Computed values

## MoO3 adsorbed on the Mo (321) facet
detailed balance with unit sticking on r2SCAN+rVV10//rev-vdW-DF2 results
remark: the same calculation in rev-vdW-DF2 missed its lab check on binding energies
log10 of the rate constant for desorption in s⁻¹ at 200 °C: -66.2
log10 of the rate constant for desorption in s⁻¹ at 300 °C: -51.5
log10 of the rate constant for desorption in s⁻¹ at 400 °C: -41.2

## SiCl4 adsorbed on Si-terminated hexagonal MoSi2(10-11)
detailed balance with unit sticking on r2SCAN+rVV10//rev-vdW-DF2 results
remark: the same calculation in rev-vdW-DF2 missed its lab check on binding energies
log10 of the rate constant for desorption in s⁻¹ at 200 °C: 11.7
log10 of the rate constant for desorption in s⁻¹ at 300 °C: 12.3
log10 of the rate constant for desorption in s⁻¹ at 400 °C: 12.7

## CpH/Ru(10-15)
detailed balance with unit sticking on r2SCAN+rVV10//rev-vdW-DF2 results
remark: the same calculation in rev-vdW-DF2 missed its lab check on binding energies
log10 of the rate constant for desorption in s⁻¹ at 200 °C: -15.7
log10 of the rate constant for desorption in s⁻¹ at 300 °C: -9.9
log10 of the rate constant for desorption in s⁻¹ at 400 °C: -5.9

## H2O adsorbed on the Si-terminated C54 TiSi2(111) surface
detailed balance with unit sticking on optB88-vdW//rev-vdW-DF2 results
remark: the same calculation in rev-vdW-DF2 missed its lab check on binding energies
log10 of the rate constant for desorption in s⁻¹ at 200 °C: 12.4
log10 of the rate constant for desorption in s⁻¹ at 300 °C: 12.8
log10 of the rate constant for desorption in s⁻¹ at 400 °C: 13.0

## CH2CHCHO adsorbed on Rh(111)
detailed balance with unit sticking on r2SCAN+rVV10//rev-vdW-DF2 results
remark: the same calculation in rev-vdW-DF2 missed its lab check on binding energies; the slab's lower magnetic state isn't used
log10 of the rate constant for desorption in s⁻¹ at 200 °C: -7.9
log10 of the rate constant for desorption in s⁻¹ at 300 °C: -3.3
log10 of the rate constant for desorption in s⁻¹ at 400 °C: -0.1

## Al(EtCp)Cl2 adsorbed on Al/Ir-terminated IrAl(110)
detailed balance with unit sticking on r2SCAN+rVV10//rev-vdW-DF2 results
remark: the same calculation in rev-vdW-DF2 missed its lab check on binding energies
log10 of the rate constant for desorption in s⁻¹ at 200 °C: -18.7
log10 of the rate constant for desorption in s⁻¹ at 300 °C: -12.0
log10 of the rate constant for desorption in s⁻¹ at 400 °C: -7.4